First-principles data

With HSE06@PBE, we obtain for AgKBr2 (P-3m1) (in the unit cell of KAgCl2) a calculated band gap of 3.8 eV. Calculations on PbBa (Cmcm) with WC yield a calculated band gap of 0.0 eV.